DFT results

We ran r2SCAN on r2SCAN+rVV10 geometries on intact adsorbed hexafluoroacetylacetone (enol) on unpassivated silicon (100) in the p(2×2) tilted-dimer structure (surface concentration Γ = 0.85 nm⁻²) and found that its ΔE_vac relative to the adsorbate-free surface is 0.04 eV. We ran r2SCAN on r2SCAN+rVV10 geometries on intact adsorbed HF on hydroxylated monoclinic HfO2(-111), with 2.3 terminal OH and 2.3 bridging OH per nm² (coverage 0.76 per nm²) (remark: at best metastable, as a reacted form is lower) and found that its ΔE_vac relative to the adsorbate-free surface is 0.11 eV. When the adsorbed product of the step O-SiH2I* + H2O → O-SiH2(OH)* + HI (earlier: SiH2I2 binds at O-H and loses I as HI) on α-cristobalite SiO2(101) with 4.9 single silanols per nm² (coverage 0.61 per nm²) is calculated with r2SCAN on r2SCAN+rVV10 geometries (remark: the product may have lower forms), the ΔE_vac relative to the adsorbate-free surface is -0.08 eV. When reacted EtCOOH (split into C3H5O2 (on Al) and H (on O)) on bare α-Al2O3(0001) (coverage 0.73 per nm²) is calculated with r2SCAN on r2SCAN+rVV10 geometries (remark: other products may be lower), the ΔE_vac relative to the adsorbate-free surface is -0.21 eV. We ran r2SCAN on r2SCAN+rVV10 geometries on reacted HCl (split into Cl (on Mg) and H (on O)) on bare MgO(100) (coverage 0.71 per nm²) (remark: other products may be lower) and found that its ΔE_vac relative to the adsorbate-free surface is 0.87 eV. We ran r2SCAN on r2SCAN+rVV10 geometries on the adsorbed product of the step HfCl4 → HfCl3* + Cl* on pristine β-Ga2O3(010) (surface concentration Γ = 0.73 nm⁻²) (remark: the surface is metastable, as it has a lower form; the product may have lower forms) and found that its ΔE_vac relative to the adsorbate-free surface is -0.01 eV. We ran r2SCAN on r2SCAN+rVV10 geometries on the adsorbed product of the step (O)2Zr(NMe2)2* + H2O → (O)2Zr(NMe2)(OH)* + HNMe2 (earlier: Zr(NMe2)4 binds at O-H and loses NMe2 as HNMe2, then the grafted group loses NMe2 as HNMe2 to another O-H) on (-111)-oriented monoclinic ZrO2 after surface hydroxylation (4.5 × 10¹⁴ OH/cm² in bridging sites) (surface concentration Γ = 0.75 nm⁻²) (remark: the product may have lower forms) and found that its ΔE_vac relative to the adsorbate-free surface is -0.03 eV. When intact adsorbed acetic acid on clean (10-10)-oriented AlN surface (surface concentration Γ = 1.08 nm⁻²) is calculated with r2SCAN on r2SCAN+rVV10 geometries (remark: at best metastable, as a reacted form is lower), the ΔE_vac relative to the adsorbate-free surface is 0.72 eV. When intact adsorbed BCl3 on a-InGaZnO4 (6.9 OH/nm²) (surface concentration Γ = 0.86 nm⁻²) is calculated with r2SCAN on r2SCAN+rVV10 geometries (remark: one small patch, and a learned potential made the glass; the surface is metastable, as it has a lower form; a bond of the surface opens), the ΔE_vac relative to the adsorbate-free surface is 0.48 eV. We ran r2SCAN on r2SCAN+rVV10 geometries on intact adsorbed Hf(OMe)4 on NH2/NH-terminated a-Si3N4 (4.3 NH2 nm⁻², 4.3 NH nm⁻²) (surface concentration Γ = 0.86 nm⁻²) (remark: one small patch, and a learned potential made the glass; the surface is metastable, as it has a lower form) and found that its ΔE_vac relative to the adsorbate-free surface is 0.06 eV. When intact adsorbed pyridine on unpassivated germanium (100) in the p(2×2) tilted-dimer structure (surface concentration Γ = 0.78 nm⁻²) is calculated with r2SCAN on r2SCAN+rVV10 geometries, the ΔE_vac relative to the adsorbate-free surface is -1.17 eV.